We ran GGA-PBE on the ordered Ta0.5Nb0.5C(11-20) surface (R-3m, No. 166) (slab thickness = 4.7 Å) and found that its WF is 4.10 eV.